First-principles data

- single O atom adsorbed on a suspended 2H-WTe₂ monolayer: r2SCAN+rVV10 (remark: the same atoms are lower as another defect; not checked against measurements) zero-charge defect formation energy, O₂ gas reservoir 0.07 eV
- single Hf atom on freestanding pristine monolayer 1H-MoS₂, at its deepest site: r2SCAN+rVV10 (remark: a lower state that displaces an atom of the sheet isn't counted) distance of the atom from the monolayer mid-plane 2.52 Å, Bader partial charge of hafnium 1.58 e, Hirshfeld spin population of Hf, N↑ − N↓ 0.50 μ_B, total spin magnetic moment 2 μ_B, d_min(Hf–S) 2.29 Å, d_min(Hf–Mo) 2.70 Å
- amorphous Si3N4 with 4.3 NH2 and 4.3 NH per nm², tetrakis(dimethylamido)hafnium adsorbed on a full inhibitor layer of trichloro(propyl)silane (bound by Si(nPr)Cl3 + H* → SiC3H7Cl2* + HCl; 2.6 per nm²), 1.16 nm² cell: HSE06-D3(BJ)//r2SCAN+rVV10 (remark: not checked against measurements; one patch of a glass that a learned potential made; the slab has a lower form) non-dissociative adsorption energy (negative if bound) -0.83 eV
- Pt₃Ga in I4/mcm, No. 140, r2SCAN structure: r2SCAN + spin-orbit coupling + Boltzmann transport with a constant mean free path (remark: not checked against measurements; the lattice has imaginary phonons at 295 K in one or more functionals) orbital magnetoresistance with the field perpendicular to the current (three-axis average, field × mean free path = 100 T nm) 0.74 %, orbital magnetoresistance with the field perpendicular to the current (three-axis average, field × mean free path = 1000 T nm) 27 %, orbital Δρ∥/ρ0 averaged over three axes at Bℓ = 100 T·nm 0.46 %, orbital Δρ∥/ρ0 averaged over three axes at Bℓ = 1000 T·nm 17 %